At the r2SCAN on HSE06 geometries level, the (Mg_Hf–Y_Hf) defect complex in monoclinic HfO2 (P2_1/c) (charge 0, spin 1/2, about C1 symmetry, nucleus: O with 3 Hf at 2.06 to 2.12 Å, 2.56 Å from the atom with the most spin) shows a ¹⁷O C_Q of -0.86 MHz and an atomic spin population (Voronoi partitioning) of 0.062 electrons.
According to r2SCAN on HSE06 geometries, the (Nb_Zr–H_i) defect complex in monoclinic ZrO2 (P2_1/c) (charge -1, spin 1/2, about C1 symmetry, nucleus: O with 3 Zr at 2.15 to 2.20 Å, 1 H at 2.26 Å and 1 Nb at 2.26 Å, 2.26 Å from the atom with the most spin) (remark: the sign means little, as η is near 1) has a ¹⁷O C_Q of 0.94 MHz.
At the r2SCAN on HSE06 geometries level, a Ta_i center in alpha-Al2O3 (charge 0, spin 1/2, about C1 symmetry, nucleus: O with 3 Al at 1.83 to 1.93 Å and 1 Ta at 2.16 Å, 2.16 Å from the atom with the most spin) shows a ¹⁷O C_Q of -1.76 MHz and an atomic spin population (Voronoi partitioning) of 0.051 electrons.
At the r2SCAN on HSE06 geometries level, a Ta_Hf center in HfZrO4 (Pc) (polar orthorhombic phase, Hf and Zr in alternate (001) planes, charge -2, spin 1/2, about C1 symmetry, nucleus: O with 2 Zr at 2.03 to 2.12 Å and 1 Ta at 2.06 Å, 2.06 Å from the atom with the most spin) (remark: this charge is never the stable one) shows a ¹⁷O C_Q of 2.30 MHz and an atomic spin population (Voronoi partitioning) of 0.050 electrons.